DFT results

NiAl15Sn8O32 (space group P1, no. 1)
functional: DFT (r2SCAN)
average volume per atom: 14.1 Å^3/atom

Zr3TaN2 (space group Cmcm), (310) surface
functional: DFT (r2SCAN)
γ_surf: 2.19 J/m²

Sc5GeS5 (space group C2/m, no. 12)
functional: DFT (r2SCAN)
direction-averaged CLTE at 300 K (full QHA with r2SCAN): 11.9 10⁻⁶/K
fraction of the positive contribution to thermal expansion canceled by modes with negative Grüneisen parameters at 300 K (r2SCAN): 0.00 %

Y3ZrN4 (space group C2/m, no. 12)
functional: DFT (r2SCAN)
magnetic moment: 0.00 Bohr magnetons per atom

Sc2AgSi2 (space group P4/mbm)
functional: DFT (r2SCAN)
crystallographic density Dx: 4.74 g/cm³
E_hull (compound itself excluded from the hull): 34 meV atom⁻¹
cohesive energy of the solid: 4.71 eV atom⁻¹
density of states at the Fermi energy: 0.51 per eV per atom

In2S3 (space group I41/amd, no. 141), Ti_In defect
functional: the study of a defect in HSE06 (with r2SCAN's lattice and size correction)
depth of the defect donor level from the conduction band edge (HSE06 hybrid functional): 0.82 eV
ionisation energy of the defect's deepest level with respect to the nearer band edge (HSE06): 0.82 eV

Zn4B6O13 (space group I-43m, no. 217)
functional: DFT (r2SCAN)
crystallographic density Dx: 4.27 g/cm³
E_hull (compound itself excluded from the hull): -39 meV atom⁻¹
cohesive energy of the solid: 5.78 eV atom⁻¹

KC3O4N3 (space group P21/m, no. 11)
functional: hybrid DFT (HSE06)
theoretical band gap: 4.38 eV

Nb2MoSi (space group P42/nbc, no. 133), ISPIN = 1
functional: DFT (r2SCAN)
crystallographic density Dx: 7.91 g/cm³
cohesive energy of the solid: 6.21 eV atom⁻¹
density of states at the Fermi energy: 0.519 per eV per atom

Mg3(BO3)2 (space group Pnnm)
functional: hybrid DFT (HSE06)
theoretical lowest direct bandgap: 7.69 eV

Rb3In2Sb3 (space group Cmcm)
functional: DFT (r2SCAN)
crystallographic density Dx: 4.65 g/cm³
E_hull (compound itself excluded from the hull): 27 meV atom⁻¹
cohesive energy of the solid: 2.34 eV atom⁻¹

ZrFe3 (space group P3m1, no. 156)
functional: DFT (r2SCAN)
theoretical band gap: 0.00 eV

TbCuZn2 (space group Cmcm)
functional: DFT (r2SCAN)
average volume per atom: 17.2 Å^3/atom

Ba2Mg3Si4 (space group C2/m, no. 12)
functional: DFT (r2SCAN)
heat of formation: -0.35 eV atom⁻¹

AgIn2SbTe2 (space group Cm)
functional: DFT (r2SCAN)
remark: no self-trapped carrier was found
energy gain upon hole self-trapping: 0.00 eV

BaLaGa3O7 (space group Cmm2, no. 35)
functional: DFT (r2SCAN)
r2SCAN electronic dielectric constant: 3.46

Sr17CaCu18P18 (space group P-3m1)
functional: hybrid DFT (HSE06)
crystallographic density Dx: 4.78 g/cm³
E_hull (compound itself excluded from the hull): 2 meV atom⁻¹

Y2C electride (0001) surface
functional: DFT (r2SCAN)
remark: on (0001), nearest to Y
r2SCAN activation energy for H2 dissociation from the gas phase: 0.072 eV
r2SCAN TS energy for H2 dissociation relative to the gas-phase molecule and clean surface: 0.07 eV

MgWB (space group Cmcm)
functional: DFT (r2SCAN)
theoretical band gap: 0.00 eV

NbAl15C8 (space group P3m1, no. 156)
functional: DFT (r2SCAN)
magnetic moment: 0.00 Bohr magnetons per atom

Al7Ru8IrO32 (space group P-1, no. 2)
functional: DFT (r2SCAN)
remark: the magnetic order is undecided
largest site-resolved magnetic moment: 1.41 μ_B
μ0M: 0.00 T

UNiIr2 (space group P4/mmm)
functional: DFT (r2SCAN)
rms Fermi velocity: 2.25 10⁵ m/s
ωp (E ∥ a): 3.38 eV
plasma frequency along the b axis: 3.38 eV
ωp (E ∥ c): 2.79 eV

Ni3IrSi4 (210) surface (space group P21/m, no. 11), ISPIN = 1
functional: RPBE
γ_surf: 1.60 J/m²

CaB2C2 (space group I4/mcm, no. 140)
functional: hybrid DFT (HSE06)
heat of formation: -0.35 eV atom⁻¹